H interstitial in the interfacial region of HfO₂ on In-terminated (001) InAs (7.1 Å into the InAs from interface 2, the lower cation-terminated (001) face of InAs against HfO2, bonded to 1 As at charge +1, bonded to 1 In at charge -1) was studied in HSE06 (remark: one site in one model; shallow levels aren't counted; its depth differs with its charge), where its thermodynamically stable charge state for all Fermi levels in the InAs gap equals 1 e.